DFT results

formula	space group	theory	energy above the convex hull [meV/atom]	crystallographic density Dx [g/cm^3]	formation enthalpy with spin-orbit coupling [eV atom⁻¹]
Mn1 O5 P1 Sn1	P1̄	r2SCAN+U	56	5.06	-2.192